[optB86b-vdW on r2SCAN geometries] Ta₂N (#162), Au_Ta, chemical potentials bounded by the elemental phases or spontaneous vacancy formation, competing compounds not considered (remark: not checked against measurements): solution energy (Ta-rich, Au from bulk Au) = 3.32 eV, solution energy (N-rich, Au from bulk Au) = 1.78 eV
[rev-vdW-DF2 on r2SCAN+rVV10 geometries] BPSG dielectric containing three boron and two phosphorus atoms per 14 silicon atoms (represented by Si₂₈B₆P₄O₇₅), one CO2 molecule, most stable location in one simulation box, center-to-nearest-atom distance in undisturbed glass: 2.71 Å, shortest contact: C···O 2.77 Å (remark: not checked against measurements; the glass is a bond-switching model): solution energy (from the free gas, negative if bound) = -0.39 eV
[DFT (r2SCAN)] an extra Ti atom in amorphous TiN, relaxed from the largest voids, mean over sites (remark: not checked against measurements; a learned potential made the glass): solution energy (against bulk Ti) = -0.95 eV
[DFT (r2SCAN)] ScAl₃ (#221), Nb_Sc, chemical potentials bounded by the elemental phases or spontaneous vacancy formation, competing compounds not considered (remark: not checked against measurements): solution energy (Al-rich, Nb from bulk Nb) = -1.34 eV, solution energy (Sc-rich, Nb from bulk Nb) = 0.62 eV
[optB86b-vdW on r2SCAN geometries] Al₃Ti (#139), Si_Al, most stable of the symmetry-inequivalent sites, chemical-potential limits from the pure elements or the onset of spontaneous vacancies, other compounds neglected (remark: not checked against measurements): solution energy (Ti-rich, Si from bulk Si) = -0.77 eV, solution energy (Al-rich, Si from bulk Si) = -0.23 eV
[rev-vdW-DF2 on r2SCAN+rVV10 geometries] a-SiOₓ (x = 1.75, Si₄₀O₇₀ model), one Ar atom, most stable location in one simulation box, center-to-nearest-atom distance in undisturbed glass: 3.38 Å, shortest contact: Ar···O 3.41 Å (remark: not checked against measurements; the glass is a bond-switching model): solution energy (from the free gas, negative if bound) = -0.26 eV
[DFT (r2SCAN)] lithium interstitial in amorphous AlN, charge +1, Fermi level at the gap centre, ⟨lowest-energy site⟩ averaged over the simulation cells (remark: not checked against measurements; a learned potential made the glass): solution energy (against bulk Li) = -0.73 eV, solution energy (against a free Li atom) = -2.30 eV
[DFT (r2SCAN)] Ta₂C (#164), W_Ta, chemical potentials bounded by the elemental phases or spontaneous vacancy formation, competing compounds not considered (remark: not checked against measurements): solution energy (Ta-rich, W from bulk W) = 1.00 eV, solution energy (C-rich, W from bulk W) = -0.10 eV
[optB86b-vdW on r2SCAN geometries] Ti2N (P42/mnm), Li on Ti's site, rich limits set by the pure elements or spontaneous vacancies, ignoring other compounds (remark: not checked against measurements): solution energy (Ti-rich, Li from bulk Li) = 2.03 eV, solution energy (N-rich, Li from bulk Li) = -0.15 eV
[r2SCAN+rVV10 on rescaled r2SCAN geometries] AlNi (#221), Clᵢ, lowest-energy site, Cl coordinated by 2 Ni and 2 Al, relative to gas-phase Cl₂ (remark: not checked against measurements; the small cell strains the interstitial, raising its energy): solution energy (without zero-point energy) = 5.63 eV, solution energy (with zero-point energy from r2SCAN) = 5.68 eV
[r2SCAN+rVV10] Al₂O₃ with an amorphous structure, one N2 molecule, most stable location in one simulation box, center-to-nearest-atom distance in undisturbed glass: 2.38 Å, shortest contact: N···Al 2.24 Å (remark: not checked against measurements; a learned potential made the glass; for the intact gas, which may also react with the glass): solution energy (from the free gas, negative if bound) = 0.55 eV, zero-point correction to the solution energy = 0.08 eV
[r2SCAN+rVV10 on rescaled r2SCAN geometries] IrSi (#62), C at a vacancy trap on the Ir sublattice, C neighbors: 3 Si + 1 Ir, incl. vacancy formation energy, μ(C) = μ(diamond), μ(Ir) = μ(elemental Ir) (remark: not checked against measurements): solution energy (without zero-point energy) = 3.93 eV
[DFT (r2SCAN)] IrO₂ (#136), F at a vacancy trap on the Ir sublattice, F next to 2 Ir and 1 O, host O displaced off the lattice sites, including the vacancy's formation, F taken from F2 gas, removed Ir referred to the pure element (remark: not checked against measurements): solution energy (without zero-point energy) = 4.40 eV, solution energy (with zero-point energy) = 4.43 eV
[r2SCAN on r2SCAN+rVV10 geometries] amorphous Si3N4, one Ar atom, at one cell's lowest site, centred 2.66 Å from the nearest atom of the undisturbed glass, closest contact Ar to N 2.79 Å (remark: not checked against measurements; a learned potential made the glass): solution energy (from the free gas, negative if bound) = 1.29 eV
[PBEsol on rescaled r2SCAN geometries] AlSc (#221), F at a vacancy trap on the Sc sublattice, F coordinated by 2 Al and 3 Sc, vacancy formation energy included, F from HF releasing H₂, removed Sc referenced to elemental Sc (remark: not checked against measurements): solution energy (without zero-point energy) = 0.89 eV, solution energy (with zero-point energy from r2SCAN) = 0.82 eV
[r2SCAN+rVV10 on rescaled r2SCAN geometries] W₂C (#162), Hᵢ, ground-state site, H source gas: H₂ (remark: not checked against measurements): solution energy (without zero-point energy) = 0.56 eV, solution energy (with zero-point energy from r2SCAN) = 0.53 eV
[DD-PBE0 on r2SCAN geometries] extra cesium atom in CH₂-bridged organosilicate glass (SiCOH) with a CH₂ bridge fraction of 0.25, charge +1, Fermi level at the gap centre, ⟨lowest-energy site⟩ averaged over the simulation cells (remark: not checked against measurements; the glass is a bond-switching model): solution energy (against a free Cs atom) = -2.73 eV
[HSE06 on r2SCAN geometries] ruthenium interstitial in amorphous La₂Si₂O₇, charge +3, Fermi level at the gap centre, ⟨lowest-energy site⟩ averaged over the simulation cells (remark: not checked against measurements; a learned potential made the glass; the glass settled further in some cells): solution energy (against a free Ru atom) = -2.41 eV
[r2SCAN+rVV10 on rescaled r2SCAN geometries] Zr (P63/mmc), N trapped at a vacancy, N next to 5 Zr, including the vacancy's formation, N taken from N2 gas (remark: not checked against measurements; a site further from the vacancy may bind it more): solution energy (without zero-point energy) = -1.35 eV, solution energy (with zero-point energy from r2SCAN) = -1.34 eV
[PBEsol on r2SCAN geometries] additional ruthenium atom in an amorphous SiOCN matrix containing 11% hydrogen, charge +2, Fermi level at the gap centre, ⟨lowest-energy site⟩ averaged over the simulation cells (remark: not checked against measurements; the glass is a bond-switching model; an electronic state is unsure; this method may prefer other sites): solution energy (against bulk Ru) = 6.50 eV, solution energy (against a free Ru atom) = -1.27 eV
[optB86b-vdW on r2SCAN geometries] TiSi₂ (#70), W_Ti, chemical potentials bounded by the elemental phases or spontaneous vacancy formation, competing compounds not considered (remark: not checked against measurements): solution energy (Ti-rich, W from bulk W) = 0.58 eV, solution energy (Si-rich, W from bulk W) = -1.07 eV
[RPBE on rescaled r2SCAN geometries] Al₂Pt (#225), N at a vacancy trap on the Pt sublattice, N coordinated by 4 Al, vacancy formation energy included, N referenced to N₂ gas and removed Pt to elemental Pt (remark: not checked against measurements): solution energy (without zero-point energy) = 2.68 eV, solution energy (with zero-point energy from r2SCAN) = 2.69 eV
[r2SCAN+rVV10 on r2SCAN geometries] additional Rh atom dissolved in a-SiC:H (42% H), charge +1, Fermi level at the gap centre, ⟨lowest-energy site⟩ averaged over the simulation cells (remark: not checked against measurements; the glass is a bond-switching model): solution energy (against bulk Rh) = 1.26 eV, solution energy (against a free Rh atom) = -4.52 eV
[optB86b-vdW on r2SCAN geometries] AlTi₂C (#194), Ruᵢ (remark: not checked against measurements): solution energy (against bulk Ru) = 0.61 eV